Calculated properties

Sn2VS4Se2 [Cm, No. 8] (ferromagnetic) was studied in HSE06+D3(BJ), where its net spin moment equals 0.11 μ_B/atom.
Within HSE, MnPSiO [Pmc2_1, No. 26] is found to have a net spin moment of 1.04 μ_B/atom.
Within HSEsol, Mn2SbN [P-6m2] (remark: not the ground state) is found to have a net spin moment of 2.32 μ_B/atom.
Within r²SCAN, CaCrF6 [Fm-3m] (on the lattice of CaTiF6) is found to have a net spin moment of 0.25 μ_B/atom.
Fe7Pd3 [C2/m, No. 12] (ferromagnetic) was studied in HSEsol, where its net spin moment equals 2.30 μ_B/atom.
Within GGA-PBEsol, MnNa2SiSe4 [P-4, No. 81] (+1% (100) biaxial strain, out-of-plane dimension fixed) is found to have a net spin moment of 0.00 μ_B/atom.
Within r²SCAN, Co3SrO4 [Cmmm, No. 65] (remark: doubtful) is found to have a net spin moment of 0.62 μ_B/atom.
Within MS2, FeScBC [P4/nmm, No. 129] is found to have a net spin moment of 0.44 μ_B/atom.
RuTiTaO6 [P42nm] was studied in GGA-PBEsol, where its net spin moment equals 0.11 μ_B/atom.
Within HSE, Mn3WO8 [P2] (remark: not the ground state) is found to have a net spin moment of 0.92 μ_B/atom.
Within r²SCAN, manganese monoxide [Cm, No. 8] (at a pressure of 8 GPa) is found to have a net spin moment of 0.00 μ_B/atom.
Within GGA-PBEsol, VMnCo4S8 [R3m, No. 160] (remark: doubtful) is found to have a net spin moment of 0.07 μ_B/atom.